Computed values

compound & symmetry & case & method & result & experimental value \\
\hline
In2Al5P4As3 & R3m & - & MACE-MPA-0 (machine-learned potential) & lowest zone-centre optic mode frequency (negative when imaginary) 32.53 cm^-1 & - \\
Ba$_{3}$Lu$_{4}$O$_{9}$ (barium lutetium oxide) & R3, rhombohedral & +0.75% strain applied along the [1$\bar{1}$00] axis & r2SCAN & lowest zone-centre optic mode frequency (negative when imaginary) 34.21 cm^-1; average high-frequency dielectric constant 4.007; mean long-wavelength refractive index 2.002 & - \\
TaSi2 & Cmcm & on the lattice of HfSi2 & CHGNet 0.3.0 (machine-learned potential) & lowest zone-centre optic mode frequency (negative when imaginary) 62.64 cm^-1 & - \\
PSI & C2/m, monoclinic & - & HSE06+D3(BJ) & lowest zone-centre optic mode frequency (negative when imaginary) -185.9 cm^-1 & - \\
Ir$_{5}$Rh$_{3}$ intermetallic & P4/mmm, tetragonal & - & r2SCAN & lowest zone-centre optic mode frequency (negative when imaginary) 66.70 cm^-1 & - \\
Pb$_{3}$MoO$_{6}$ (lead molybdenum oxide) & R$\bar{3}$, rhombohedral & - & HSE06 & lowest zone-centre optic mode frequency (negative when imaginary) -107.0 cm^-1 & - \\
InB$_{3}$N$_{4}$ & P$\bar{4}$3m, cubic & P = 3 GPa & r2SCAN & lowest zone-centre optic mode frequency (negative when imaginary) 277.9 cm^-1; mean κ$_{lat}$ (T = 300 K) 12.17 W/m-K; directionally averaged lattice thermal conductivity at 300 K without isotope scattering 12.26 W/m-K & - \\
Mg2Hg2S3Se & P3m1 & - & PBEsol & lowest zone-centre optic mode frequency (negative when imaginary) 21.08 cm^-1 & - \\
ZnTlAlSe3Te & P1 & -1% biaxial strain in the (001) plane & PET-MAD-S 1.6 (machine-learned potential) & lowest zone-centre optic mode frequency (negative when imaginary) 57.23 cm^-1 & - \\
LiZr$_{3}$ intermetallic & P6$_{3}$/mmc, hexagonal & - & PBEsol & lowest zone-centre optic mode frequency (negative when imaginary) -46.78 cm^-1 & - \\
D022 VPd$_{3}$ & - & (001) biaxial strain, ε = +2% & MACE-MPA-0 (machine-learned potential) & lowest zone-centre optic mode frequency (negative when imaginary) 104.5 cm^-1 & - \\
TiSnSe$_{4}$ (titanium tin selenide) & P$\bar{3}$m1, trigonal & - & HSE06+D3(BJ) & lowest zone-centre optic mode frequency (negative when imaginary) 30.75 cm^-1 & - \\
ordered Ga$_{0.875}$Al$_{0.125}$S & P3m1, trigonal & - & PET-MAD-S 1.6+D3(BJ) (machine-learned potential) & lowest zone-centre optic mode frequency (negative when imaginary) 14.97 cm^-1 & - \\
ordered AlP$_{0.4}$As$_{0.2}$Sb$_{0.4}$ & R3m, rhombohedral & lattice fixed to that of Ga$_{5}$P$_{2}$AsSb$_{2}$ & PBEsol & lowest zone-centre optic mode frequency (negative when imaginary) 37.88 cm^-1 & - \\
YSeO$_{3}$F & P2$_{1}$/m, monoclinic & +0.75% strain applied along the [100] axis & r2SCAN+D3(BJ)-ATM & lowest zone-centre optic mode frequency (negative when imaginary) 48.61 cm^-1; average high-frequency dielectric constant 2.828; mean long-wavelength refractive index 1.682 & - \\
Al$_{2}$O$_{3}$ (aluminum oxide) & C2/m, monoclinic & - & r2SCAN & lowest zone-centre optic mode frequency (negative when imaginary) -105.4 cm^-1; average high-frequency dielectric constant 3.040; mean long-wavelength refractive index 1.744 & Al2O3 (corundum, R-3c): refractive index = 1.76 (average value); Al2O3 (phase not stated): electronic permittivity = 3.1 (square of refractive index) \\